Calculated properties

compound  space group  theory  result
monoclinic Na2Te2O5  C2/c, No. 15  r²SCAN  occupation n_5s per Te atom 1.3; centre of gravity of the occupied Te 5s states with respect to the top of the valence band -8.34 eV; occupation n_5p per Te atom 2.0; centre of gravity of the occupied Te 5p states with respect to the top of the valence band -4.17 eV; occupation n_2p per O atom 5.0; centre of gravity of the occupied O 2p states with respect to the top of the valence band -2.50 eV
orthorhombic GaCu2Pd5  Pbam, No. 55  r²SCAN  occupation n_4p per Ga atom 2.1; mean energy of the filled gallium 4p states measured from the Fermi level -4.07 eV
orthorhombic Al2Y5  Ibam, No. 72  r²SCAN  occupation n_4d per Y atom 2.0; mean energy of the filled yttrium 4d states measured from the Fermi level -1.21 eV; occupation n_3p per Al atom 2.6; mean energy of the filled aluminum 3p states measured from the Fermi level -1.57 eV
tetragonal MnLaO4  I41/amd, No. 141  r2SCAN+U  occupation n_2p per O atom 4.7; centre of gravity of the occupied O 2p states with respect to the top of the valence band -2.96 eV